compound; space group; theory; remark; result
CsNa2Bi; Pmmn; r²SCAN+rVV10; -; "computed minimum direct band gap 0.43 eV; computed band gap with SOC 0.10 eV"
Ti2GeO6; P4_2/mnm, tetragonal; HSE06 hybrid DFT; -; "computed minimum direct band gap 2.98 eV; computed band gap with SOC 2.98 eV"
(NH4)2S5; P21/c; HSE06 hybrid DFT; -; "computed minimum direct band gap 3.17 eV; computed band gap with SOC 3.16 eV"
CsTlGeSeS2; C2/m, monoclinic; r²SCAN+rVV10; -; "computed minimum direct band gap 2.34 eV; computed band gap with SOC 1.95 eV"
Rb2TlMo3F12; C2/m; r²SCAN+U; -; "computed minimum direct band gap 3.74 eV; computed band gap with SOC 3.64 eV"
TlCo2SbCl8; C2/m, monoclinic; HSE06 hybrid DFT; -; "computed minimum direct band gap 3.63 eV; computed band gap with SOC 3.57 eV"
2H-chromium disulfide; -; HSE06 hybrid DFT; -; computed minimum direct band gap 1.13 eV
Ra2Mn(OH)6; P21/c; r²SCAN+U; -; "computed minimum direct band gap 2.73 eV; computed band gap with SOC 2.72 eV"
CsC2N2I3; Pmmn, orthorhombic; r²SCAN+rVV10; -; "computed minimum direct band gap 3.86 eV; computed band gap with SOC 3.43 eV"
Na2SnAs2Se6; P-3, trigonal; HSE06 hybrid DFT; -; "computed minimum direct band gap 1.53 eV; computed band gap with SOC 0.98 eV; computed direct band gap with SOC 1.45 eV"
LiInNb3Cl9; P-1, triclinic; HSE06 hybrid DFT; -; "computed minimum direct band gap 1.44 eV; computed band gap with SOC 1.38 eV"
Sr4SbAsBr2; P2/m; HSE06 hybrid DFT; -; "computed minimum direct band gap 1.62 eV; computed band gap with SOC 1.53 eV; computed direct band gap with SOC 1.53 eV"
ZnFeO3; P-1, triclinic; HSE06 hybrid DFT; -; computed minimum direct band gap 2.08 eV
MgCd2UO6; P21/c; HSE06 hybrid DFT; -; "computed minimum direct band gap 3.54 eV; computed band gap with SOC 3.32 eV; computed direct band gap with SOC 3.34 eV"
Cs4Np3Si4O17; C2/m; r²SCAN+U; -; "computed minimum direct band gap 0.48 eV; computed band gap with SOC 0.41 eV"
Sc2Se2S; C2/m, monoclinic; HSE06 hybrid DFT; -; "computed minimum direct band gap 2.37 eV; computed band gap with SOC 1.41 eV; computed direct band gap with SOC 2.34 eV"
CsNd(SeO3)2; C2/c, monoclinic; HSE06 hybrid DFT; 4f levels left out; computed minimum direct band gap 5.55 eV
HgTiTeO6; P-31c, trigonal; HSE06 hybrid DFT; -; "computed minimum direct band gap 3.25 eV; computed band gap with SOC 2.92 eV; computed direct band gap with SOC 3.18 eV"
Ni2Te3O8; C2/c; HSE06 hybrid DFT; -; "computed minimum direct band gap 4.43 eV; computed band gap with SOC 4.34 eV"
NiSbO2I; P2_1/m, monoclinic; HSE06 hybrid DFT; -; "computed minimum direct band gap 2.12 eV; computed band gap with SOC 1.94 eV"
Cr2NbV3(PO4)6; P1, triclinic; HSE06 hybrid DFT; -; computed minimum direct band gap 2.21 eV
RaCeCuS3; Cmcm, orthorhombic; HSE06 hybrid DFT; -; computed minimum direct band gap 2.40 eV
K2Na3P3O10; C2/c; HSE06 hybrid DFT; -; "computed minimum direct band gap 6.31 eV; computed band gap with SOC 6.31 eV"
C12H12N2O2S2Zn; Fdd2, orthorhombic; HSE06 hybrid DFT; -; "computed minimum direct band gap 3.08 eV; computed band gap with SOC 3.08 eV"